compound & space group & functional & mean net atomic charge of Y from Bader analysis [e] & mean net atomic charge of Au from Bader analysis [e] & mean net atomic charge of In from Bader analysis [e] \\
\hline
Y-Au-In compound YAuIn2 & I4/mmm & r2SCAN & 1.63 & -1.13 & -0.25 \\